Computed values

surface-hydroxylated m-HfO$_{2}$($\bar{1}$11) (2.3 OH_t and 2.3 OH_br per nm²), surface Hf atom (bonded to 6 O, and to Cl of the adsorbate; 1.5 Å below the adsorbate-free surface's top heavy atom; one of 2 alike) beside reacted SiMe2Cl2 (split into C2H6ClSi (on Hf and O) and Cl (on Hf)), at a coverage of 0.76/nm²
functional: r2SCAN+rVV10
remark: other products may be lower
min. Hf-O bond distance: 1.99 Å
distance from Hf to its farthest bonded O neighbor: 2.43 Å
Hf(surface)-Cl(adsorbate) bond distance: 2.48 Å